Computed values

CaZnGa6 in P4/mmm
functional: r2SCAN meta-GGA
wavenumber of the lowest-lying optical phonon at the Brillouin zone centre (negative if imaginary): -62.68 cm⁻¹

NdFeSi3 in I4mm
functional: GGA-PBEsol
ρ_calc: 6.000 g/cm3
mean nearest-neighbour distance: 2.366 Å
length of lattice vector a: 4.038 Å
c-axis length: 9.651 Å
average distance from the Fe site to its 5 nearest neighbors: 2.233 Å

Sr3CaH8 in I4/mmm
functional: GGA-PBEsol
G_VRH: 26.74 GPa
aggregate Young's modulus Y (VRH): 65.48 GPa
single-crystal elastic constant C11: 76.93 GPa
single-crystal elastic constant C12: 21.18 GPa
single-crystal elastic constant C13: 21.00 GPa

LiAgIn2S4 in I-4
functional: r2SCAN meta-GGA
remark: without LO-TO splitting
highest Γ-point phonon frequency: 351 cm⁻¹